According to optB88-vdW//rev-vdW-DF2, the formation of 2 O* from surface-bound O$_{2}$ on the (211) facet of Ir with CH$_{2}$CHCH$_{2}$ already adsorbed at an areal density of 1.8 nm⁻² (1.09 nm² cell) (remark: the same calculation in rev-vdW-DF2 missed its lab check on clean surfaces' barriers; no saddle was found on the path; the clean surface's value is doubtful) has an energy of the proposed path's top less that on the clean surface, both relative to the gas of -0.05 eV.

At the r2SCAN+rVV10//rev-vdW-DF2 level, SiH$_{2}$I$_{2}$* dissociation to SiH$_{2}$I* + I* over Cl-precovered (10.3 nm⁻²), Si-terminated C54-TiSi$_{2}$(111) (1.36 nm² cell) (remark: the same calculation in rev-vdW-DF2 missed its lab check on clean surfaces' barriers; the layer has a lower arrangement that the search missed; the barrier may be too high, as the path starts above the reactants' lowest state; the surface itself rearranges; counts from the reactant's rearranged layer; the top may be too high, as its layer is in a higher form than the reactant's; may include a further rebuilding of the surface; the clean surface was searched harder than the layer; no saddle was found on the path; it binds differently on the clean surface) shows an energy of the proposed path's top less that on the clean surface, both relative to the gas of 2.14 eV.

According to r2SCAN+rVV10//rev-vdW-DF2, the reaction MoBr4* → MoBr3* + Br* on Mo(110) precovered with 10.7 Si per nm² (1.12 nm² cell) (remark: the same calculation in rev-vdW-DF2 missed its lab check on clean surfaces' barriers; the clean surface's value is doubtful; no saddle was found on the path; the top lies below the separated reactants or products) has an energy of the proposed path's top less that on the clean surface, both relative to the gas of 4.04 eV.